compound & space group & system & method & remark & result \\
\hline
O_i near the SiO2/4H-SiC interface on the polar c-plane faces & - & 5.0 Å into the amorphous SiO2 from interface 2, the C face, (000-1), of 4H-SiC against SiO2, bonded to 2 Si at charge 0, bonded to 2 Si at charge -2 & DFT-r2SCAN & one site in one model; its depth differs with its charge; the same calculation in HSE06 missed its lab check & E(0/-1) − E_V in terms of the 4H-SiC valence band edge 1.30 eV \\
TiSi2(C54)(001), rearranged from the bare surface, at 11.5 adsorbed Br per nm² & - & reaction Br(g) → Br(surface), 1.57 nm² surface cell & rev-vdW-DF2//r2SCAN+rVV10 & not checked against measurements; a rebuilt layer, which a real surface needn't reach & coverage-averaged reaction energy, 0 → this coverage -2.93 eV \\
wurtzite GaN & P63mc & scandium–manganese complex (ScGa–MnGa), charge 0, spin 2, about Cs symmetry, nucleus: Ga with 4 N at 1.94 to 1.95 Å, 3.13 Å from the atom with the most spin, mean of 2 alike & DFT-HSE06 & the isotropic part lacks core polarization & isotropic hf interaction constant a of ⁶⁹Ga 14.3 MHz; b(⁶⁹Ga) (axial hf term, A∥ = a + 2b) 0.90 MHz \\
atomic N on the clean, W-terminated (0001) surface of WC & - & 1.14 adsorbates per nm² & r2SCAN+rVV10 & this method missed its lab check & electronic adsorption energy ΔE_ads, exothermic negative -6.95 eV; adsorption energy relative to ½ N2 -2.16 eV \\
SiHCl3* dissociation into SiCl3* and H* on the Si-terminated (112) surface of tetragonal WSi2 with 6.4 preadsorbed Br atoms per nm² & - & surface cell area 1.24 nm² & rev-vdW-DF2 & this method missed its lab check on clean surfaces' barriers; the surface itself rearranges; the layer has a lower arrangement that the search missed; the barrier may be too high, as the path starts above the reactants' lowest state; the layer rearranges into a higher form than its reference, and a lower one may exist & E_TS − E_IS, with the adsorbed reactant as initial state 1.59 eV \\
gaseous Ga(NMe2)2 & - & name: bis(dimethylamido)gallium & binary-encounter-Bethe (BEB) theory on G0W0 levels//ωB97X-D3(BJ) & this method missed its lab check & maximum total electron-impact ionization cross section 21.0 Å² \\
CH3CHCH2* → CH3CCH2* + H*, Al/Cu-terminated θ-CuAl2(101) & - & - & RPBE//rev-vdW-DF2 & not checked against measurements & surface reaction energy ΔE, each adsorbate in its own cell -0.10 eV \\
zinc-blende InAs & F-43m & hydrogen atom occupying an arsenic lattice site (HAs), uncharged, H shifted off its lattice site, akin to an interstitial next to a vacancy, 1E20 defects per cm³ & r2SCAN + T-matrix and Boltzmann transport & this method missed its lab check; the host's gap nearly or wholly closes in this functional & average inverse relaxation time for phonon-defect scattering at 0.5 THz 0.39 ns⁻¹; average inverse relaxation time for phonon-defect scattering at 1 THz 20 ns⁻¹; average inverse relaxation time for phonon-defect scattering at 1.5 THz 59 ns⁻¹; average inverse relaxation time for phonon-defect scattering at 2 THz 71 ns⁻¹ \\
alpha-Al2O3 & R-3c & mercury atom occupying an aluminum lattice site (HgAl), charge +1, spin 1, about C3 symmetry, nucleus: O with 3 Al at 1.84 to 1.97 Å and 1 Hg at 2.06 Å, 2.06 Å from the atom with the most spin, mean of 3 alike & DFT-HSE06 & - & p-projected spin magnetization within the atom's PAW sphere 0.195 electrons \\
MgAl2O4 with an amorphous structure & - & reaction Mg-O + HF → Mg-F + H-O of one molecule with one Mg-O bond, one Mg–O bond (2.01 Å, chosen for a low saddle-point energy), Mg under attack 5-fold coordinated by O, leaving O shared by 2 Al and 1 Mg at 98° and 151° to the bond & r2SCAN on r2SCAN+rVV10 geometries & not checked against measurements; a learned potential made the glass; other bonds change too; the search is unsure in glasses with a metal & relative energy ΔE of the reactant complex (free gas + empty glass = 0) -0.43 eV \\
TiAlN2 & I41/amd & V_Al–Cl complex, Cl next to 6 N, 3 Ti and 1 Al, with one Ti shifted from its own site onto an Al site & r2SCAN+rVV10 on rescaled r2SCAN geometries & not checked against measurements; the small cell strains the interstitial, raising its energy; the lone vacancy reconstructs, with one Ti atom moved from its own site to a site of Al & interstitial Cl–vacancy binding energy without zero-point correction (positive = attractive) 1.73 eV; trapping energy of interstitial chlorine at the vacancy (positive if trapping is favourable, including r2SCAN zero-point energy) 1.73 eV \\
amorphous SiOₓ with x = 1.75 (modelled as Si40O70) & - & reaction Si-O + HCl → Si-Cl + H-O of one molecule with one Si-O bond, at one 1.62 Å bond picked as typical, with the attacked Si bonded to 3 O and 1 Si, and the leaving O to 2 Si at an angle of 156° to the bond & PBE0-D3(BJ) on r2SCAN+rVV10 geometries & barely checked against measurements; the glass is a bond-switching model; probably about 0.2 eV too low, to judge by coupled cluster on molecules & transition state energy E_TS (referenced to the free gas and pristine glass) 2.17 eV; energy barrier relative to the most stable pre-reaction complex at the bond 1.27 eV \\
gallium vacancy near the interface of SiO2 with the two polar faces of GaN & - & 3.3 Å deep in GaN from interface 1, the Ga-polar (0001) face of GaN in contact with SiO2, 4-fold N coordinated & HISS & one site in one model; the defect moves or rebonds away from this site; not converged with the cell's size; the same calculation in HSE06 missed its lab check & effective correlation energy U for defect charge q = +3 0.89 eV \\
wurtzite AlN & P63mc & Zn on Al's site next to interstitial H, net spin 0 μB at charge 0 and 1 μB at charge -1, in a metastable form at charge 0 & DFT-r2SCAN & one charge is never the lowest (negative U); from an extrapolated curve; such values missed their lab check & E_rel (q = -1, from the q = 0 geometry) 4.87 eV \\
RuCl4 adsorbed on Ru/Si-terminated CsCl-type RuSi(110) precovered with 4.1 I per nm² & - & 0.97 nm² cell & rev-vdW-DF2 & the layer rearranges into a higher form than its reference, and a lower one may exist; an adsorbed state may be short-lived & smallest bond length between Ru of the adsorbate and Si of the surface 2.44 Å; shortest Ru(adsorbate)–Ru(surface) bond length 2.85 Å; smallest bond length between Cl of the adsorbate and Si of the surface 2.26 Å; smallest bond length between Cl of the adsorbate and Ru of the surface 2.40 Å; longest Ru–Cl bond in the adsorbed species 2.44 Å \\
the reaction Pt(CH3)2(cod)(g) + (CH3)3CNH2(g) → Pt(s) + CH3C(CH2)NH2(g) + 11/2 C2H4(g) & - & cod: 1,5-cyclooctadiene & RPBE//rev-vdW-DF2 & this method missed its lab check, putting depositions too far uphill & electronic energy change of the reaction, ΔE 2.41 eV; reaction Gibbs energy at 200 °C with all gaseous species at partial pressures of 1 bar -1.71 eV; reaction Gibbs energy at 300 °C with all gaseous species at partial pressures of 1 bar -2.49 eV; reaction Gibbs energy at 400 °C with all gaseous species at partial pressures of 1 bar -3.25 eV \\
H-terminated Si(100)-(2×1) (one H per dimer atom) & - & etch step (*O)(*Si)(*SiH)SiH + HCl(g) → (*O)(*SiH)SiHCl + *SiH (HCl breaking the Si-Si back bond; O inserted in one of its back bonds), 1.18 nm² surface cell & r2SCAN+rVV10 & - & zero-point contribution to the activation barrier measured from the adsorbed reactant -0.03 eV; zero-point contribution to the adsorption energy of the reactant 0.05 eV \\
pristine (001) facet of m-ZrO2 & - & surface Zr atom (bonded to 6 O, and to O of the adsorbate; 1.1 Å below the adsorbate-free surface's top heavy atom) beside reacted MeOH (split into CH3O (on Zr) and H (on O)), adsorbate coverage of 0.93 per nm² & PBEsol ΔSCF on r2SCAN+rVV10 geometries & its lab check passed, but had no case like this; the surface is metastable, as it has a lower form; other products may be lower; less sure for a transition metal in a compound & Zr 3d5/2 core-level shift with respect to the substrate line 0.33 eV \\
amorphous indium gallium zinc oxide with an atomic ratio of In:Ga:Zn = 1:3:6 & - & O atom (bonded to 1 In and 3 Zn; 2.79 Å from the defect) at an O vacancy with one H 4.0 Å away (charge -1; as H on metal; the missing O was bonded to 2 Ga and 2 Zn; the metals nearest to the vacant site are Ga at 1.3 Å, Zn at 1.8 Å, Zn at 2.0 Å, Zn at 3.1 Å and Ga at 3.6 Å) & HSE06 on r2SCAN geometries & such values missed their lab check; a learned potential made the glass; metals trap two of the electrons, and in HSE06 such forms are almost never as stable as charge +1; includes a lasting rearrangement of the glass & ¹⁷O NMR quadrupolar coupling parameter C_Q 3.89 MHz \\
AlP & F-43m & tensile axis ∥ [111], all other σ_ij = 0 & RPBE & the same calculation in r2SCAN missed its lab check & tensile σ_ideal (first true-stress peak) 15.4 GPa \\
a bilayer of GaSe-type GaInS2 (S-In-Ga-S from the bottom) on HfSe2 sliding from AbC AbbA to AbC BccB stacking & - & sites lettered from the bottom, anions in capitals, strained to a common lattice & r2SCAN+rVV10 & not checked against measurements & cell parameter a 3.728 Å; isotropic in-plane strain imposed on the HfSe2 layer -0.54 %; biaxial strain of the GaSe-type GaInS2 (S-In-Ga-S from the bottom) layer 0.51 %; magnitude of the electrostatic potential step across a lone GaSe-type GaInS2 layer on this lattice 0.381 V; change in the electrostatic potential step (top vacuum minus bottom vacuum) -41.0 mV; half the magnitude of the change in 2D out-of-plane polarization on switching 0.182 pC/m \\
clean W(110) & - & gain peak (mostly the symmetric C-H stretch of CH2 bonded to C and S) in the infrared difference spectrum (after less before, reacting groups only, field normal to the surface, 20 cm-1 line width) of the step EtSH → SEt* + H* (EtSH dissociates at a bond to H), cell area 1.1 nm² & r2SCAN+rVV10 & such values missed their lab check in r2SCAN+rVV10; the product may have lower forms & harmonic vibrational wavenumber ν̃ 3041 1/cm \\
Mo(PF3)6* → Mo(PF3)5* + PF3* on Mo(110) & - & - & harmonic transition-state theory on RPBE//rev-vdW-DF2 & only an estimate, as no saddle converged; a reactant or product has no intact minimum; further bonds break past the saddle & log10 of the reaction probability per gas-surface collision at 300 °C -28.0 \\
two GaSe-type In2SSe layers, S-In-In-Se (from the bottom) on Se-In-In-S (from the bottom), AbbA BaaB stacked & - & site order: bottom to top, uppercase = anion & DFT (LDA) & not checked against measurements & absolute VBM position (referenced to the vacuum above) -5.966 eV; energy of the conduction band bottom with the top-side vacuum level set to zero -4.659 eV \\
a Ga dangling bond (backed by three N) with added H near the interface of Si3N4 on GaN(1-100) & - & 0.6 Å into the GaN from interface 1 & DFT-HSE06 & one site in one model & total spin magnetic moment (q = +1) 1 μB; Hirshfeld spin on the main spin-bearing atom, N, q = +1 0.50 μB \\
RhAl & Pm-3m & freestanding 0.43-nm-thick (111)-oriented thin film, thickness 5 atomic layers, two Al-terminated surfaces, T = 300 K, I ∥ [1-21] & RPBE on rescaled r2SCAN geometries & not checked against measurements & G_ball/W 3.09 G₀/nm; ballistic conductance per unit cross-sectional area 0.549 ×10¹⁵ S/m²; specific ballistic conductance (G/A) divided by its bulk value 1.27; conductivity relative to bulk at the same constant relaxation time 0.818 \\
bare TiN(100) & - & surface N atom (bonded to 5 Ti, and to Si of the adsorbate; 0.3 Å above the adsorbate-free surface's top heavy atom) beside intact adsorbed SiMeCl3, coverage 0.86 per nm² & r2SCAN on r2SCAN+rVV10 geometries & at best metastable, as a reacted form is lower & initial-state Bader charge of N (no core hole) -2.07 e; Q_Bader of N (final state, incl. core-hole charge) -1.65 e \\
clean β2(2×4) reconstruction of GaAs(001) & - & neutral Sn atom on Ga's site, 2.55 nm² surface cell & r2SCAN+rVV10 & this method missed its lab check; the reference has a trapped carrier, so it depends on that one's depth & energy change on moving the atom from the sixth atomic layer to a fourfold second-layer site, negative if favourable -0.47 eV; energy change on moving the atom from the sixth atomic layer to a threefold second-layer site, negative if favourable -0.83 eV; E_seg(6→4), negative = favourable -0.36 eV \\
4H-SiC & P63mc & Mg on Si's site next to interstitial O, in its lowest form at each charge & DD-r2SCAN & not checked against measurements & minimum principal component of the elastic dipole tensor, charge state -1, Fermi level at the valence band maximum (positive for expansion) 16.4 eV; intermediate principal double-force moment of the defect (elastic dipole, positive = expansive), charge -1, Fermi level at the top of the valence band 18.1 eV; P_max(q = -1, E_F = E_VBM), largest eigenvalue of the elastic dipole tensor (positive = expansion) 38.8 eV \\
bare rutile-phase GeO2(110) slab & - & reaction Ge* + Hacac(g) → Ge(acac)* + H* (on O) at a top Ge atom (originally bonded to 5 O), 1.43 nm² surface cell & HSE06-D3(BJ)//r2SCAN+rVV10 & not checked against measurements; sensitive to the slab's thickness & reaction energy of the ligand uptake step -2.59 eV \\
polar Pca2₁ phase of HfO2 with 6.25 cat.% Sc and compensating vacancies on 1.56% of O sites & - & Hf30Sc2O63 SQS supercell, one configuration, matched to the polar phase's (001) plane at +2% biaxial strain, own lowest-energy orientation & r2SCAN+rVV10 & not checked against measurements & calculated bandgap (counting any defect levels) 3.94 eV \\
bare NiAl(110) & - & ordered monolayer of C6H6O (R-OH → RO* + ½ H2, R = phenyl), 3.46 molecules per nm², 2 per cell & optB88-vdW on rev-vdW-DF2 geometries & this kind of calculation missed its lab check; such changes were mostly too negative; noisy by about 0.05 eV & coating-induced work function change -1.13 eV \\